Calculated properties

YZrAs (P4/nmm), Bi on the As site (Bi_As), site fraction 1/8 by r2SCAN meta-GGA => substitution energy E_sub 1.57 eV
Sr₃Cu₂O₇ (I4/mmm), Ba on the Sr site (Ba_Sr) (9-fold site), site fraction 1/12 by r2SCAN meta-GGA => substitution energy E_sub 0.47 eV
In₂Al₂NP₃ (Pmm2), C on the P site (C_P) (site 1 of 2), site fraction 1/12 by SevenNet-0 (machine-learned potential) => substitution energy E_sub 2.17 eV
Pt7Cu (Fm-3m), Sb substituting for Cu, 1 in 4 by r2SCAN+SOC (remark: doubtful) => substitution energy E_sub -0.18 eV
ScSe (P-6m2), I substituting for Se, 1 in 18 by PET-OMat-S (machine-learned potential) => substitution energy E_sub 1.71 eV
ordered ScAs₀.₂₅Sb₀.₇₅ (Cmmm), Se on the As site (Se_As), site fraction 1/4 by HSE06 hybrid DFT (remark: doubtful: it includes the strain energy of another functional's geometry) => substitution energy E_sub -0.72 eV
Al (P31m), substitutional In (In_Al) (site 1 of 4), site fraction 1/54 by MACE-MPA-0 (machine-learned potential) => substitution energy E_sub 0.80 eV
MgC₂ (P4₂/mnm), Au on the Mg site (Au_Mg), site fraction 1/16 by DFT-LDA (remark: doubtful: it includes the strain energy of another functional's geometry) => substitution energy E_sub 3.54 eV
ordered Hf₁.₂₅Zr₀.₂₅Ti₀.₅N (P1), B on the N site (B_N) (next to 3 Hf, 2 Ti and 1 Zr), site fraction 1/12 by WC (remark: doubtful: it includes the strain energy of another functional's geometry) => substitution energy E_sub 3.27 eV
Cu₃Zn (I4/mmm), Cd on the Zn site (Cd_Zn), site fraction 1/9 by HSE06 hybrid DFT => substitution energy E_sub 0.49 eV
CuPSe (Pnma), Zn on the Cu site (Zn_Cu), site fraction 1/8 by DFT-LDA (remark: doubtful: it includes the strain energy of another functional's geometry) => substitution energy E_sub -0.36 eV
Cs₂ZrBr₅I (I4mm), K on the Cs site (K_Cs), site fraction 1/8 by SCAN+rVV10 (remark: doubtful: it includes the strain energy of another functional's geometry) => substitution energy E_sub 0.55 eV